Relaxed structures from a DFT study of interstitial F in a stack of monoclinic ZrO2(010) between TiN(001) electrodes with 5.5 more O per nm²

They can include metastable forms and reference structures, such as a clean host or a free molecule. Learned potentials proposed many of the starting structures, and made any amorphous part.

A periodic cell (FN60O124Ti60Zr56), relaxed in r2SCAN:
301
Lattice="10.6607 0 0 3.6445 10.1684 0 0.5174 -0.2549 30.6042" pbc="T T T"
Ti 9.873 6.651 0.034
N 4.854 1.289 0.128
N 11.25 2.237 0.091
N 7.227 3.022 0.148
N 11.96 6.401 0.115
N 6.134 9.823 0.089
N 8.943 0.407 0.176
N 3.072 3.85 0.15
N 9.578 4.684 0.23
N 5.412 5.608 0.183
N 7.85 7.219 0.218
N 3.695 8.112 0.18
N 10.233 8.933 0.202
Ti 11.333 2.086 2.074
N 5.144 3.437 2.143
N 11.666 4.26 2.129
N 8.158 9.362 2.143
Ti 6.083 9.843 2.145
N 0.374 0.057 2.194
Ti 8.971 0.493 2.17
N 6.898 0.908 2.173
Ti 4.827 1.317 2.168
N 2.747 1.712 2.155
N 9.27 2.574 2.191
Ti 7.221 3.004 2.202
Ti 3.073 3.774 2.164
Ti 9.576 4.662 2.243
N 7.506 5.125 2.219
N 3.374 6.003 2.193
Ti 11.985 6.451 2.194
N 9.898 6.809 2.192
N 5.774 7.697 2.185
Ti 3.705 8.191 2.198
N 12.289 8.548 2.16
Ti 10.223 8.969 2.241
Ti 5.433 5.552 2.256
Ti 7.831 7.235 2.26
Ti 11.636 4.109 4.116
N 3.15 3.671 4.17
N 11.892 6.641 4.17
N 8.965 0.498 4.339
Ti 6.904 0.909 4.334
N 4.827 1.307 4.295
Ti 2.765 1.693 4.295
N 11.355 2.148 4.306
Ti 9.282 2.582 4.344
N 7.212 3.019 4.325
Ti 5.136 3.437 4.314
N 5.419 5.569 4.348
Ti 3.361 6.047 4.258
Ti 9.918 6.826 4.325
N 7.839 7.241 4.349
Ti 5.76 7.683 4.317
N 3.692 8.108 4.343
Ti 12.295 8.591 4.321
N 10.214 8.963 4.329
Ti 8.141 9.364 4.279
N 6.078 9.784 4.304
Ti 0.372 0.086 4.36
N 9.644 4.698 4.379
Ti 7.546 5.122 4.354
F 2.03 5.07 5.446
Ti 4.845 1.274 6.406
N 2.758 1.705 6.428
Ti 7.235 3.026 6.427
Ti 7.833 7.26 6.436
Ti 10.176 8.979 6.42
N 8.145 9.364 6.429
N 0.356 0.04 6.527
Ti 8.943 0.516 6.468
N 6.897 0.91 6.477
N 9.283 2.577 6.515
N 5.131 3.434 6.461
N 7.515 5.139 6.468
Ti 5.398 5.598 6.483
N 9.914 6.811 6.508
N 5.772 7.693 6.483
Ti 3.726 8.136 6.487
N 12.282 8.571 6.491
Ti 6.112 9.79 6.469
Ti 11.329 2.129 6.592
Ti 3.045 3.712 6.557
Ti 9.642 4.641 6.561
Ti 11.977 6.562 6.604
N 3.457 6.14 6.768
N 11.583 4.078 7.039
N 4.883 1.306 8.417
N 3.193 3.599 8.441
N 6.05 9.763 8.445
N 11.447 1.979 8.548
N 7.219 3.007 8.54
N 9.436 4.736 8.535
N 5.473 5.53 8.455
N 11.93 6.687 8.461
N 7.853 7.267 8.534
N 10.172 8.986 8.483
N 8.925 0.555 8.631
Ti 5.189 3.412 8.602
Ti 6.865 0.929 8.727
Ti 9.88 6.729 8.72
N 3.685 8.155 8.656
Ti 0.322 0.068 8.847
Ti 7.443 5.156 8.781
Ti 12.19 8.606 8.758
Ti 3.375 6.154 8.874
Ti 5.794 7.749 8.861
Ti 2.935 1.54 9.011
Ti 11.897 3.893 9.014
Ti 9.205 2.667 9.06
Ti 8.259 9.239 9.092
O 2.174 5.17 10.196
O 3.696 0.438 10.355
O 5.061 3.378 10.541
O 10.606 3.503 10.48
O 6.757 0.827 10.623
O 2.367 2.57 10.6
O 7.421 5.063 10.607
O 4.378 6.172 10.593
O 10.158 6.253 10.551
O 6.155 8.166 10.584
O 11.972 8.624 10.624
O 10.724 0.478 10.697
O 8.92 8.632 10.772
O 8.498 2.518 10.977
Zr 3.53 4.479 11.524
Zr 8.76 0.304 11.559
Zr 9.124 4.646 11.569
Zr 6.396 2.533 11.891
Zr 11.535 2.18 11.986
Zr 10.582 7.607 12.018
Zr 7.85 9.8 12.038
Zr 5.246 7.235 12.153
O 4.903 1.311 12.859
O 3.644 6.091 12.928
O 9.085 6.286 12.859
O 10.046 1.123 13.021
O 2.269 3.594 13.042
O 2.18 0.968 13.106
O 4.988 3.726 13.126
O 7.667 3.726 13.129
O 10.339 3.654 13.112
O 12.049 8.897 13.081
O 7.467 1.134 13.176
O 4.156 8.607 13.166
O 6.742 8.607 13.209
O 11.641 6.346 13.312
O 9.398 8.831 13.269
O 6.383 6.183 13.424
Zr 3.587 2.323 14.147
Zr 13.31 7.426 14.101
Zr 8.918 2.363 14.212
Zr 8.035 7.306 14.259
Zr 6.219 4.554 14.643
Zr 11.572 4.657 14.588
Zr 5.347 9.644 14.592
Zr 10.739 9.725 14.664
O 3.435 0.597 15.293
O 8.716 0.674 15.426
O 2.531 5.736 15.37
O 7.883 5.673 15.441
O 2.135 3.219 15.673
O 4.782 3.21 15.673
O 7.466 3.185 15.747
O 10.15 3.263 15.679
O 3.902 8.317 15.686
O 9.253 8.301 15.737
O 11.91 8.332 15.711
O 6.565 8.309 15.757
O 0.769 0.65 15.978
O 6.062 0.657 16.01
O 5.238 5.697 16.05
O 10.566 5.732 16.013
Zr 3.542 4.626 16.757
Zr 8.907 4.598 16.823
Zr 8.016 9.696 16.777
Zr 13.374 9.697 16.778
Zr 6.18 2.324 17.239
Zr 11.534 2.328 17.204
Zr 5.319 7.404 17.228
Zr 10.66 7.417 17.226
O 4.464 1.24 17.931
O 9.829 1.249 17.939
O 3.606 6.326 17.934
O 8.968 6.319 17.959
O 2.293 3.709 18.248
O 4.96 3.716 18.332
O 7.63 3.707 18.294
O 10.305 3.714 18.33
O 4.108 8.806 18.335
O 6.773 8.794 18.28
O 9.436 8.807 18.344
O 12.106 8.797 18.259
O 1.812 1.233 18.648
O 7.135 1.233 18.666
O 6.278 6.322 18.679
O 11.612 6.325 18.676
Zr 3.519 2.325 19.381
Zr 8.863 2.311 19.389
Zr 8 7.406 19.393
Zr 13.333 7.41 19.387
Zr 6.234 4.604 19.832
Zr 11.564 4.61 19.824
Zr 5.382 9.69 19.827
Zr 10.707 9.686 19.829
O 3.46 0.601 20.531
O 8.788 0.599 20.534
O 2.632 5.679 20.527
O 7.956 5.679 20.537
O 2.13 3.215 20.929
O 4.796 3.208 20.871
O 10.119 3.214 20.866
O 3.947 8.292 20.874
O 6.605 8.295 20.941
O 9.273 8.289 20.879
O 11.938 8.293 20.928
O 7.463 3.216 20.964
O 0.773 0.612 21.255
O 6.129 0.593 21.281
O 5.299 5.675 21.297
O 10.618 5.677 21.287
Zr 3.574 4.595 21.993
Zr 8.9 4.594 22.007
Zr 8.04 9.678 21.992
Zr 13.384 9.686 21.985
Zr 6.191 2.326 22.431
Zr 11.512 2.339 22.42
Zr 5.344 7.394 22.444
Zr 10.665 7.401 22.42
O 4.493 1.216 23.141
O 3.621 6.307 23.148
O 8.942 6.32 23.148
O 9.808 1.225 23.181
O 2.305 3.721 23.482
O 4.981 3.702 23.544
O 7.656 3.712 23.539
O 10.31 3.721 23.525
O 4.091 8.776 23.515
O 6.766 8.77 23.48
O 9.43 8.783 23.524
O 12.094 8.794 23.458
O 1.829 1.227 23.79
O 7.163 1.263 23.866
O 6.268 6.297 23.918
O 11.633 6.31 23.864
Zr 3.522 2.306 24.569
Zr 8.894 2.331 24.633
Zr 7.972 7.367 24.601
Zr 13.305 7.372 24.578
Zr 5.313 9.726 25.003
Zr 10.678 9.714 24.959
Zr 6.274 4.564 25.092
Zr 11.601 4.621 25.067
O 3.332 0.616 25.726
O 7.912 5.724 25.831
O 8.636 0.702 25.873
O 2.613 5.684 25.87
O 10.219 3.281 26.043
O 3.842 8.302 26.037
O 4.833 3.129 26.068
O 2.189 3.167 26.121
O 9.2 8.292 26.077
O 11.886 8.384 26.073
O 6.49 8.345 26.179
O 5.874 0.543 26.317
O 11.244 0.674 26.292
O 7.529 3.241 26.29
O 5.188 5.604 26.448
O 10.562 5.845 26.383
Zr 7.894 9.664 27.196
Zr 13.315 9.675 27.223
Zr 3.606 4.413 27.263
Zr 9.079 4.675 27.261
Zr 6.231 2.112 27.534
Zr 5.124 7.332 27.506
Zr 11.566 2.252 27.622
Zr 10.583 7.642 27.571
O 4.441 1.148 28.362
O 4.205 8.916 28.454
O 2.099 0.8 28.649
O 10.022 3.301 28.559
O 2.052 3.789 28.612
O 12.261 8.379 28.614
O 7.447 0.952 28.669
O 10.22 0.972 28.677
O 5.311 3.518 28.679
O 3.898 5.984 28.653
O 9.141 8.784 28.652
O 7.778 4.823 28.763
O 10.139 6.156 28.793
O 6.58 7.58 28.779
Ti 0.777 -0.117 29.938
Ti 3.382 1.231 30.04
Ti 9.788 2.39 30.225
Ti 7.392 0.742 30.466
Ti 5.543 3.324 30.543
Ti 12.289 3.997 30.519
Ti 7.976 4.877 30.522
Ti 3.906 5.883 30.547
Ti 12.683 8.298 30.514
Ti 6.358 7.425 30.594
Ti 8.808 9.002 30.565

A periodic cell (FN60O124Ti60Zr56), relaxed in r2SCAN:
301
Lattice="10.6607 0 0 3.6445 10.1684 0 0.5174 -0.2549 30.6042" pbc="T T T"
Ti 9.865 6.681 0.043
N 4.843 1.304 0.124
N 11.225 2.259 0.057
N 7.211 3.04 0.137
N 3.067 3.917 0.138
N 11.952 6.415 0.101
N 6.134 9.839 0.083
N 8.928 0.428 0.178
N 9.558 4.702 0.219
N 5.408 5.631 0.165
N 7.841 7.25 0.211
N 3.671 8.139 0.172
N 10.221 8.941 0.215
Ti 11.312 2.099 2.046
N 5.122 3.473 2.13
Ti 3.085 3.827 2.131
N 11.66 4.286 2.072
N 0.354 0.07 2.172
Ti 8.951 0.489 2.178
N 6.88 0.921 2.175
Ti 4.812 1.343 2.157
N 2.731 1.764 2.151
N 9.259 2.595 2.197
Ti 7.197 3.028 2.202
Ti 9.539 4.689 2.212
N 7.495 5.156 2.201
Ti 5.436 5.605 2.239
N 3.362 6.024 2.177
Ti 11.964 6.456 2.207
N 9.894 6.831 2.196
N 5.761 7.719 2.169
Ti 3.68 8.179 2.192
N 12.266 8.545 2.178
N 8.15 9.385 2.155
Ti 6.058 9.853 2.152
Ti 7.829 7.261 2.258
Ti 10.216 8.992 2.251
Ti 11.642 4.335 4.048
N 11.309 2.126 4.14
N 3.097 3.894 4.202
Ti 0.35 0.089 4.302
N 8.94 0.513 4.343
Ti 6.88 0.975 4.32
N 4.801 1.365 4.267
Ti 2.736 1.743 4.274
Ti 9.31 2.649 4.333
N 7.22 3.054 4.319
Ti 5.118 3.459 4.27
Ti 7.55 5.134 4.334
N 5.425 5.599 4.318
Ti 3.303 6.004 4.304
Ti 9.916 6.796 4.311
N 7.81 7.282 4.332
Ti 5.706 7.737 4.29
N 3.661 8.127 4.335
Ti 12.272 8.514 4.345
N 10.202 8.981 4.321
Ti 8.111 9.441 4.3
N 6.049 9.829 4.277
N 9.613 4.719 4.389
N 11.947 6.404 4.381
F 12.024 3.621 5.808
Ti 8.913 0.565 6.447
Ti 4.826 1.359 6.359
N 2.764 1.706 6.403
Ti 7.219 3.058 6.418
N 5.14 3.487 6.425
Ti 5.427 5.657 6.421
N 9.821 6.937 6.439
Ti 7.777 7.292 6.394
N 5.713 7.715 6.445
Ti 10.189 9.045 6.386
Ti 6.029 9.786 6.402
N 0.315 0.059 6.48
N 6.885 0.962 6.465
N 9.346 2.668 6.545
N 7.476 5.206 6.47
N 3.289 5.989 6.536
Ti 3.655 8.121 6.459
N 12.24 8.624 6.508
N 8.102 9.434 6.466
Ti 3.193 3.867 6.588
Ti 11.35 1.985 6.679
Ti 9.52 4.816 6.685
Ti 11.843 6.521 6.657
N 11.343 4.829 7.352
N 4.856 1.433 8.367
N 3.269 3.708 8.43
N 5.401 5.612 8.421
N 5.956 9.798 8.417
N 11.454 1.95 8.51
N 7.225 3.056 8.533
N 7.737 7.382 8.497
N 10.11 9.103 8.461
Ti 5.202 3.405 8.622
N 11.727 6.827 8.619
N 3.652 8.122 8.597
Ti 8.042 9.535 8.565
N 8.905 0.62 8.667
N 9.279 4.918 8.659
Ti 12.156 8.656 8.711
Ti 6.833 0.947 8.761
Ti 7.382 5.271 8.847
Ti 0.339 0.057 8.875
Ti 3.464 6.075 8.907
Ti 5.75 7.802 8.908
Ti 9.184 2.647 9.03
Ti 2.824 1.752 9.059
Ti 9.613 7.245 9.117
Ti 11.276 4.935 9.213
O 3.793 0.364 10.194
O 2.231 5.216 10.257
O 10.544 3.488 10.449
O 5.117 3.408 10.555
O 10.334 6.063 10.643
O 4.419 6.207 10.601
O 6.206 8.223 10.628
O 11.994 8.631 10.63
O 10.741 0.465 10.701
O 6.669 0.731 10.651
O 2.478 2.493 10.722
O 7.376 5.233 10.657
O 9.111 8.228 10.711
O 8.409 2.493 10.96
Zr 8.747 0.286 11.545
Zr 3.564 4.458 11.571
Zr 9.045 4.576 11.607
Zr 8.002 9.572 11.777
Zr 6.325 2.417 11.937
Zr 11.527 2.184 11.985
Zr 10.722 7.519 12.079
Zr 5.312 7.228 12.169
O 4.773 1.173 12.744
O 9.137 6.225 12.89
O 9.996 1.122 12.979
O 3.726 6.046 12.958
O 2.284 3.608 13.052
O 4.992 3.625 13.146
O 10.339 3.629 13.118
O 7.645 3.67 13.125
O 12.127 8.843 13.107
O 7.432 1.075 13.2
O 4.217 8.569 13.197
O 6.836 8.642 13.163
O 9.49 8.775 13.219
O 2.016 1.041 13.268
O 6.422 6.17 13.444
O 11.726 6.281 13.36
Zr 3.582 2.236 14.128
Zr 13.38 7.378 14.146
Zr 8.918 2.323 14.226
Zr 8.079 7.286 14.251
Zr 11.605 4.594 14.61
Zr 5.395 9.619 14.609
Zr 6.234 4.523 14.655
Zr 10.771 9.667 14.671
O 3.472 0.556 15.316
O 8.749 0.63 15.423
O 7.913 5.636 15.433
O 2.565 5.687 15.399
O 2.152 3.169 15.687
O 4.797 3.166 15.674
O 7.476 3.154 15.748
O 10.162 3.213 15.683
O 3.944 8.273 15.709
O 9.3 8.267 15.718
O 11.954 8.283 15.728
O 6.615 8.257 15.752
O 0.799 0.594 16.015
O 6.098 0.612 16.016
O 10.597 5.686 16.028
O 5.267 5.657 16.058
Zr 3.571 4.572 16.77
Zr 8.927 4.568 16.824
Zr 8.053 9.652 16.785
Zr 13.403 9.66 16.793
Zr 6.196 2.285 17.239
Zr 11.554 2.287 17.214
Zr 5.348 7.368 17.233
Zr 10.694 7.373 17.233
O 4.485 1.199 17.936
O 9.843 1.212 17.947
O 3.642 6.284 17.948
O 8.991 6.287 17.959
O 2.314 3.671 18.257
O 4.981 3.675 18.338
O 7.648 3.674 18.293
O 10.324 3.679 18.334
O 4.133 8.768 18.344
O 6.797 8.76 18.28
O 9.464 8.768 18.34
O 12.131 8.761 18.271
O 1.831 1.2 18.66
O 7.154 1.2 18.669
O 6.307 6.286 18.681
O 11.639 6.287 18.679
Zr 3.54 2.289 19.387
Zr 8.879 2.283 19.391
Zr 8.022 7.373 19.396
Zr 13.36 7.372 19.392
Zr 6.253 4.572 19.834
Zr 11.582 4.574 19.829
Zr 5.401 9.657 19.834
Zr 10.729 9.655 19.832
O 3.478 0.568 20.536
O 8.803 0.571 20.539
O 2.648 5.647 20.535
O 7.976 5.648 20.538
O 2.148 3.181 20.932
O 4.813 3.177 20.875
O 10.136 3.185 20.869
O 3.965 8.262 20.88
O 6.625 8.262 20.939
O 9.293 8.261 20.879
O 11.958 8.262 20.931
O 7.481 3.186 20.965
O 0.789 0.582 21.257
O 6.147 0.564 21.283
O 5.316 5.646 21.295
O 10.635 5.648 21.286
Zr 3.592 4.566 21.995
Zr 8.917 4.566 22.01
Zr 8.059 9.65 21.995
Zr 13.399 9.659 21.988
Zr 6.206 2.299 22.432
Zr 11.526 2.312 22.42
Zr 5.36 7.367 22.442
Zr 10.681 7.374 22.419
O 4.511 1.189 23.144
O 3.639 6.279 23.149
O 8.957 6.295 23.145
O 9.824 1.198 23.186
O 2.318 3.698 23.48
O 4.995 3.676 23.543
O 7.67 3.687 23.539
O 10.326 3.696 23.524
O 6.779 8.747 23.475
O 4.105 8.75 23.514
O 9.445 8.756 23.526
O 12.107 8.771 23.459
O 1.847 1.202 23.783
O 7.179 1.238 23.865
O 6.285 6.272 23.914
O 11.649 6.285 23.86
Zr 3.534 2.285 24.567
Zr 8.906 2.31 24.634
Zr 7.985 7.346 24.596
Zr 13.32 7.348 24.575
Zr 5.32 9.71 25.001
Zr 10.69 9.694 24.959
Zr 6.283 4.545 25.092
Zr 11.613 4.599 25.064
O 3.341 0.596 25.725
O 7.925 5.704 25.824
O 8.641 0.685 25.876
O 2.625 5.664 25.865
O 10.224 3.27 26.041
O 3.855 8.284 26.033
O 2.196 3.145 26.114
O 4.837 3.112 26.064
O 9.208 8.271 26.081
O 11.902 8.363 26.069
O 6.501 8.323 26.165
O 5.882 0.523 26.315
O 11.252 0.662 26.285
O 7.534 3.224 26.292
O 5.203 5.588 26.449
O 10.58 5.83 26.383
Zr 7.897 9.641 27.186
Zr 13.326 9.658 27.218
Zr 3.607 4.398 27.263
Zr 9.088 4.671 27.256
Zr 6.227 2.099 27.528
Zr 5.133 7.322 27.499
Zr 11.569 2.248 27.624
Zr 10.602 7.627 27.569
O 4.438 1.127 28.355
O 4.216 8.914 28.443
O 2.093 0.798 28.645
O 10.014 3.297 28.553
O 2.05 3.791 28.592
O 3.897 5.989 28.641
O 12.262 8.382 28.622
O 7.442 0.954 28.673
O 10.209 0.963 28.665
O 5.299 3.51 28.668
O 7.77 4.842 28.747
O 9.158 8.786 28.652
O 10.136 6.159 28.793
O 6.588 7.611 28.771
Ti 0.75 -0.118 29.932
Ti 3.374 1.225 30.024
Ti 9.783 2.392 30.214
Ti 7.387 0.763 30.468
Ti 5.542 3.358 30.534
Ti 12.27 4.034 30.531
Ti 7.971 4.895 30.502
Ti 3.88 5.891 30.53
Ti 12.679 8.29 30.53
Ti 8.809 9.011 30.53
Ti 6.348 7.45 30.589
